PBE gives ordered Hf$_{0.5}$Zr$_{0.5}$O$_2$ (space group No. 59) (remark: doubtful) a hole conductivity effective mass (directional harmonic mean) of 1.264 m0.
PBE predicts that cubic TiBaO$_3$ (space group No. 221) (under biaxial strain of +1.5% in the (001) plane) (remark: doubtful) has a hole conductivity effective mass (directional harmonic mean) of 1.196 m0.
optB88-vdW gives Si (space group No. 12) (+3.6% uniaxial strain parallel to [100]) a hole conductivity effective mass (directional harmonic mean) of 0.256 m0. As measured, unstrained Si (Fd-3m) has a hole mass of 0.49 m_e (300 K).
PBEsol predicts that Y$_2$La$_4$O$_9$ (space group No. 146) has a hole conductivity effective mass (directional harmonic mean) of 2.461 m0, a Hill shear modulus of 39.59 GPa, a VRH-averaged elastic modulus E of 107.7 GPa, an elastic stiffness coefficient c$_{11}$ of 220.4 GPa and an elastic stiffness coefficient c$_{12}$ of 138.4 GPa.
PBE gives ordered CdSn$_{0.5}$Ge$_{0.5}$O$_3$ (space group No. 146) (with the lattice vectors of Zn$_2$SnGeO$_6$) (remark: doubtful) a hole conductivity effective mass (directional harmonic mean) of 1.892 m0.
LDA predicts that Tl$_3$AsSe$_2$S (space group No. 8) (-1.6% uniaxial strain parallel to [001]) (remark: doubtful: the gap is so narrow that the bands may be inverted) has a hole conductivity effective mass (directional harmonic mean) of 0.247 m0.
PBE+D3(BJ) predicts that CrO$_3$ (space group No. 40) (remark: doubtful) has a hole conductivity effective mass (directional harmonic mean) of 2.583 m0.
GFN1-xTB (tight binding) predicts that ordered WS$_{1.25}$Se$_{0.75}$ (space group No. 8) (+1% uniaxial strain parallel to [001]) (remark: doubtful) has a hole conductivity effective mass (directional harmonic mean) of 1.261 m0.
PBEsol gives AlGa$_4$InP$_6$ (space group No. 156) (with the lattice vectors of InGa$_4$AlAs$_6$) a hole conductivity effective mass (directional harmonic mean) of 0.206 m0.
TASK gives ordered Hf$_{0.25}$Zr$_{0.5}$Ti$_{0.25}$O$_2$ (space group No. 121) (remark: doubtful) a hole conductivity effective mass (directional harmonic mean) of 1.830 m0.
r2SCAN predicts that ordered ZnTe$_{0.25}$S$_{0.25}$Se$_{0.5}$ (space group No. 156) (under biaxial strain of -2% in the (0001) plane) has a hole conductivity effective mass (directional harmonic mean) of 0.319 m0, an elastic strain energy of 7.825 meV atom⁻¹ and an average in-plane stress (σ$_{xx}$ + σ$_{yy}$)/2 (tensile > 0) of -2.712 GPa.
PBEsol gives AlYLa$_2$O$_6$ (space group No. 38) a hole conductivity effective mass (directional harmonic mean) of 1.125 m0.